[LDA] Zn6S3SeTe2 (P1), Cl substituting for S (site 1 of 3), 1 in 6 (remark: doubtful: it includes the strain energy of another functional's geometry): substitution energy = 1.24 eV
[r²SCAN+D3(BJ)] Ta₂PdS₆ (C2/m), selenium substitutional on sulfur (site 2 of 3), substitution level 1/18: substitution energy = 0.44 eV
[r²SCAN] enargite-type Cu₃SbS₄, sodium substitutional on antimony, substitution level 1/4: substitution energy = -0.26 eV
[GGA-PBEsol] CaGeO₃ perovskite (Pnma), platinum substitutional on calcium, substitution level 1/8: substitution energy = 8.41 eV